DFT results

| compound | space group | case | theory | result | experimental value |
|---|---|---|---|---|---|
| BN | P-6m2 | +2% biaxial strain in the (0001) plane | r²SCAN+rVV10 | lattice strain perpendicular to the (0001) planes 0.112 % | - |
| Ba2NiWO6 | Fm-3m, #225 | - | PBE+U | maximum site-projected spin moment 1.810 μ_B | ordered moment = 2.3 μB (perovskite, for Ni, neutron diffraction) |
| Cs2PbO3 | Cmc2_1, #36 | ε_[001] = +1%, uniaxial | PBE | distance from oxygen to the furthest atom in its first coordination sphere 2.232 Å; mean transverse normal strain -0.224 % | - |
| B3Sb2As | Imm2 | +1.5% biaxial strain in the (001) plane | MACE-MPA-0 (machine-learned potential) | E_strained − E_unstrained 3.547 meV/atom; average in-plane stress (tensile positive) 2.234 GPa | - |
| NaCl-type AgI | - | - | PBEsol | electron band mass 0.26 m0 | AgI (phase not stated): electron mass = 0.53 m_e (weighted average over directions) |
| GaSb | Fm-3m | - | PBE | formation energy from the elements 0.0 eV/atom | GaSb (F-43m): formation enthalpy = -41.8 kJ/mol (298 K) |
| MgMnSb2 | P4/nmm | - | AM05 | density of states N(E) averaged over approximately EF ± 0.2 eV 0.537 states/eV per atom; maximum site-projected spin moment 3.299 μ_B | - |
| ordered Sn0.5Si0.5O2 | P-3m1, #164 | - | PBEsol | elastic constant C33 224.3 GPa; elastic constant C44 14.12 GPa | - |